Crystal  Symmetry  System  Theory  Remark  Highest optical phonon frequency at Γ [cm^-1]
Y3SbTe2  Immm  -  r²SCAN  without LO-TO splitting  183
CaCoAlSi2  I-4m2  -  PBEsol  without LO-TO splitting  438
GdScO2  R-3m  -  MACE-MPA-0 (machine-learned potential)  without LO-TO splitting  547
RbO2Cl  Cmcm  -  r2SCAN+D4  without LO-TO splitting  831
Mg2YAg3  P4/mmm  -  HSE06  without LO-TO splitting  214
V6Ga2C  Immm  -  PBEsol  without LO-TO splitting  762
Mg2CdHgSe4  I-4  -  HISS+SOC  without LO-TO splitting  294
GeSiO4  Cmmm  -  PBEsol  without LO-TO splitting  872
SrMoF6  P312  +1.6% biaxial strain in the (11-20) plane, other dimensions held  HSE06  doubtful: the cells may differ in a second way, such as a distortion that only some of them made, so their differences needn't come from the stated change; without LO-TO splitting  618
Mo2WTiSi4  Pmm2  -  PBEsol  without LO-TO splitting  435
Pd2AuZn3  P4/mmm  +1.5% biaxial strain in the (001) plane, other dimensions held  r²SCAN  without LO-TO splitting  183
Mg2Hg2SSeTe2  Cmm2  on the lattice of Cd2Hg2SSeTe2  PET-OMAD-S (machine-learned potential)  without LO-TO splitting  301